Compound, Symmetry, System, Functional, Remark, Result
"SiH2Cl2(ads) → SiH2Cl(ads) + Cl(ads) on TiSi2(111) (C54 phase, Si termination, I precoverage 5.9 nm⁻²)", -, 1.36 nm² cell, rev-vdW-DF2, this method missed its lab check on clean surfaces' barriers; the surface itself rearranges; the layer has a lower arrangement that the search missed; counts from the reactant's rearranged layer; the saddle is mainly another motion than the bond's breaking, reverse reaction barrier with respect to separately adsorbed products 1.14 eV
rock-salt lead monosulfide, -, H_i center, r²SCAN+rVV10 with HSE06 band edges, "spin-orbit coupling matters here, and is left out; this method missed its lab check", charge-state transition level (+/−) referenced to the VBM 0.67 eV; charge-state transition level (+/−) under the CBM 0.13 eV
Ge-Ge bond oxidation by aqueous H2O2 in wet etching of germanium (modeled as a Ge(OH)F2-GeH3 cluster), -, "3 further explicit waters, etchant at 1 mol/L, multistep oxidation", ωB97M-V/C-PCM//B3LYP-D4, this method missed its lab check, "free energy of the pre-reaction complex with respect to the isolated reactants at 25 °C 35.2 kJ mol⁻¹; ΔG_TS1 relative to infinitely separated reactants (Ge-O made, Ge-Ge broken, 2 H transferred), 25 °C 62.3 kJ mol⁻¹; Gibbs energy of the first intermediate relative to the separated reactants (with the bond broken and nothing in its place, 25 °C) 30.8 kJ/mol; G_IM2 − ΣG(isolated reactants) at 25 °C (bond-cleaved intermediate with the vacated site unoccupied) 17.5 kJ mol⁻¹; Gibbs energy of the third transition state relative to the separated reactants (Ge-O forms, O-O breaks and 3 H transfers, 25 °C) 106.1 kJ/mol; Gibbs free energy of the product complex relative to the separated reactants at 25 °C -346.6 kJ mol⁻¹"
the aqueous reaction H3PO4 + In(OH)2(OInCl2(H2O))(H2O) → P(O)(OH)2(OInCl2(H2O)) + In(OH)3(H2O), -, "undissociated molecules at 1 mol/L in pure water, no explicit solvent", ωB97M-V/C-PCM//B3LYP-D4, checked against only a few measurements, free energy of reaction ΔGr (T = 25 °C) 4.7 kJ mol⁻¹
monoclinic hafnium(IV) oxide, -, "In_Hf-Sc_Hf associate, charge -1, spin 1/2, about C1 symmetry, nucleus: O with 1 Hf at 2.10 Å, 1 Sc at 2.10 Å, 1 In at 2.40 Å and 1 O at 2.40 Å, with the most spin", r²SCAN on HSE06 geometries, "a lower, rearranged state exists; in a test radical the isotropic part was over 25% off the all-electron value", ¹⁷O hyperfine coupling (Axx + Ayy + Azz)/3 -82.1 MHz; anisotropic ¹⁷O hyperfine coupling constant b (A∥ = a + 2b) -98.8 MHz
"Ru(0001), with a quarter layer of O in hcp hollows (2×2)", -, "W atom (bonded to O and 4 Cl, and to O of the surface) of intact adsorbed WOCl4, coverage 0.99 per nm²", r²SCAN ΔSCF on r²SCAN+rVV10 geometries, "not checked against measurements; at best metastable, as a reacted form is lower; less sure for a transition metal in a compound", "vacuum-referenced W 4f7/2 BE shift (WF of the adsorbate-free surface added) from W coordinated to O and 4 Cl in WOCl4 vapor -4.35 eV; initial-state part of the W 4f7/2 shift (relative to W bonded to O and 4 Cl in gaseous WOCl4, after adding the adsorbate-free surface's work function) -1.17 eV; final-state (screening) part of the W 4f7/2 shift (relative to W bonded to O and 4 Cl in gaseous WOCl4, after adding the adsorbate-free surface's work function) -3.18 eV"
fluorinated wurtzite ZnO(10-10) with 11.9 F/nm², -, "ligand transfer F* + B(OCH3)3 → OCH3* + BF(OCH3)2, which hands OCH3 to a top Zn atom (originally bonded to 4 F and 1 O), 1.34 nm² cell", ωB97M-V//r²SCAN+rVV10, "r2SCAN+rVV10 missed its lab check on barriers; a higher saddle may lie on the way; a lower path may exist; the saddle covers only part of the step; the surface is metastable, as it has a lower form", reverse activation barrier relative to the adsorbed products 0.01 eV
non-crystalline Si3N4 with surface concentrations [NH2] = 4.3 nm⁻² and [NH] = 4.3 nm⁻², -, "etch step (*N)3SiF + HF(g) → (*N)2SiF2 + *NH (HF breaking the Si-N back bond, with a neighbouring group of the surface as the proton's relay), at the Si that starts bonded to F at 1.60, N at 1.73, N at 1.76 and N at 1.78 Å, whose 1.78 Å bond breaks, 1.16 nm² cell", transition-state theory on HSE06-D3(BJ)//r²SCAN+rVV10, "r2SCAN+rVV10 missed its lab check on barriers; a higher saddle may lie on the way; its edge-sharing tetrahedra may be unusually reactive; one patch of a glass that a learned potential made; one site of one small amorphous model; the surface is metastable, as it has a lower form", "log₁₀[r(1 Torr, 250 °C)/s⁻¹] for reaction from the gas phase (r per free site) -5.8; log₁₀[r(1 Torr, 600 °C)/s⁻¹] for reaction from the gas phase (r per free site) -2.6; log10 of the rate constant in s⁻¹ for reaction from the adsorbed state at 25 °C -14.4; log10 of the rate constant in s⁻¹ for reaction from the adsorbed state at 250 °C -3.2; log10 of the rate constant in s⁻¹ for reaction from the adsorbed state at 600 °C 2.8"
bare germanium (001) surface with a 2×1 reconstruction, -, "band of the Ge-H stretch of GeH bonded to three Ge (one mode per cell) at the reacting site after the step SiH2Cl2(g) → SiHCl2* + H* (at the two atoms of one dimer (bare Ge and bare Ge)), 2.6 nm² cell", r²SCAN+rVV10, the product may have lower forms, mean length of the bonds involved in the stretch 1.544 Å; Cartesian force constant of the bonded pair projected onto the bond axis 14.9 eV/Å²
"hydrogenated amorphous silicon carbide (a-SiC:H, 42 at.% H, Si40C44H60 cell)", -, "one CH4 molecule, at one cell's bottleneck, in a ring of 9 Si and 9 C atoms, centred 1.29 Å from the nearest atom of the undisturbed glass, closest contact H to H 1.69 Å", r²SCAN on r²SCAN+rVV10 geometries, not checked against measurements; the glass is a bond-switching model, "bottleneck energy of the easiest permeation path through the glass, relative to the permeant in vacuum 2.97 eV; energy barrier for diffusion along the easiest path through the glass (highest point minus lowest-energy site) 2.52 eV"
zinc-blende aluminium antimonide, -, "Ge_Al center, charge -1, Ge relaxed off the site, like an interstitial beside a vacancy", r²SCAN + T-matrix, not checked against measurements; the defect's scattering is probably a little low; a charged defect's resonance can depend on the cell's size, "lowest-lying phonon scattering resonance frequency, phase-shift derived, sharp or broad 1.5 THz"
hafnium zirconate (HfZrO4), Pc, "Ta_Hf-O_i associate, an ordered alloy, in its lowest form at each charge", r2SCAN, not checked against measurements, "relaxation volume in charge state -1 with the Fermi level at the valence band maximum 2.2 Å^3; relaxation volume for q = -1, EF at the CBM 0.1 Å^3; dE_f/dε_∥ ((001) biaxial strain, tension positive, charge state -1, EF = E_VBM) 103 meV/%; ∂E_form/∂ε for [100] uniaxial loading with free lateral relaxation, tensile strain positive, charge -1, Fermi energy at the VBM 51 meV/%"